First-principles data

## cubic Laves phase YCo2 (Fd-3m)
HSE06 results
net magnetization: 0.6 μB/atom
measured: YCo2 (amorphous): saturation moment per atom 1.07 μB (per Co atom, extrapolated to 0 K)

## C4H5NO3 (P212121, orthorhombic)
MS1 results
remark: doubtful
hole effective mass mh* harmonically averaged over directions: 8.121 m0

## NiCu2Co3 (C2/m, monoclinic)
SevenNet-0 (machine-learned potential) results
heat of formation: 0.1 eV per atom

## ordered Mg0.75Cd0.25F2 (Cmmm, orthorhombic), +3% (100) biaxial strain, out-of-plane dimension fixed
LDA results
conduction-band effective mass: 0.54 m0

## BaSrZr2O6 (Imm2), +2% uniaxial strain along [100]
rigid-ion Morse (force field) results
E_strain: 4.028 meV/atom
uniaxial tensile stress (negative in compression): 4.443 GPa

## Ge3P4 (P-43m, cubic)
HSE06 results
calculated direct band gap: 0.844 eV

## Cu2ZnSnSe2Te2 (C2), +2.25% uniaxial strain along [001], other dimensions held
r²SCAN results
remark: doubtful: the gap is so narrow that the bands may be crossed or inverted
calculated direct band gap: 0.070 eV

## Cu2LuYTe4 (P2/m, monoclinic)
r²SCAN results
median optical transition energy: 3.634 eV

## Pd7Zr (Fm-3m, cubic), at 3 GPa
optPBE-vdW results
bulk elastic modulus: 179 GPa

## Rn (P63/mmc, hexagonal)
r2SCAN+D3(BJ) results
remark: doubtful: two programs disagree under rVV10
average volume per atom: 66 Å³/atom

## NiCoCr4B4 (Pmmm, orthorhombic), under biaxial strain of -1% in the (100) plane
OFR2 results
calculated bandgap energy: 0.0 eV

## PtPdTm2Sb2 (P-4m2, tetragonal)
HSE06 results
remark: doubtful
calculated bandgap energy: 0.4 eV